Calculated properties

When Y<sub>4</sub>ScAs<sub>5</sub>(100) surface (I4/m, No. 87) (9.0 Å film) is calculated with r2SCAN+SOC, the electron affinity is 3.9 eV. We ran DFT (PBEsol) on Sc<sub>4</sub>N<sub>2</sub>Se<sub>3</sub>(010) surface (C2/m, No. 12) (7.3 Å film) and found that its electron affinity is 3.4 eV. We ran DFT (PBEsol) on the (001) surface of HoVO4 (I41/a) (11.1 Å film) and found that its electron affinity is 5.9 eV. When SrCa<sub>5</sub>S<sub>6</sub>(010) surface (C2/m, No. 12) (12.1 Å film) is calculated with r2SCAN+D3(BJ)-ATM, the electron affinity is 2.3 eV. We ran r2SCAN meta-GGA on Cs<sub>3</sub>BP<sub>2</sub>(110) surface (C2/c, No. 15) (13.2 Å film) and found that its electron affinity is 0.8 eV. We ran HSE06 hybrid DFT on ordered Sc<sub>0.75</sub>Ga<sub>0.25</sub>N(010) surface (C2/m, No. 12) (7.8 Å film) and found that its electron affinity is 2.3 eV. We ran DFT (PBEsol) on HgZn<sub>4</sub>S<sub>2</sub>Te<sub>3</sub>(010) surface (Cm, No. 8) (4.1 Å film) and found that its electron affinity is 3.3 eV. When a (110)-oriented film of MgC<sub>2</sub> (magnesium acetylide) (about 14 Å thick, with Ge for the outermost C) is calculated with DFT-LDA, the electron affinity is 4.2 eV. When a hydrogen substitutional on fluorine (HF) in a sheet of ZrP<sub>2</sub>O<sub>6</sub>F<sub>2</sub> (1 in 6) is calculated with HISS (remark: doubtful), the electron affinity is 2.3 eV. When a 2D sheet of CrTe<sub>2</sub>I (C2/m, No. 12) (1 layer) is calculated with HISS, the electron affinity is 4.4 eV. When the (11-20) surface of HgAsP (R3m) (7.0 Å film) is calculated with DFT (PBEsol), the electron affinity is 4.7 eV. We ran r2SCAN meta-GGA on NaBeP(100) surface (P4/nmm, No. 129) (9.4 Å film) and found that its electron affinity is 2.2 eV. When Cd<sub>2</sub>Zn<sub>3</sub>SSe<sub>4</sub>(100) surface (C2, No. 5) (13.7 Å film) is calculated with DFT (PBEsol), the electron affinity is 4.6 eV. When CdInAsS(11-20) surface (R3m, No. 160) (8.5 Å film) is calculated with HSE06 hybrid DFT, the electron affinity is 3.9 eV. When the (100) surface of YSc2N3 (Cmcm) (11.4 Å film) is calculated with HSE06 hybrid DFT, the electron affinity is 2.0 eV. When Ga<sub>2</sub>AlP<sub>2</sub>Sb(010) surface (Cm, No. 8) (4.0 Å film) is calculated with r2SCAN meta-GGA, the electron affinity is 3.6 eV.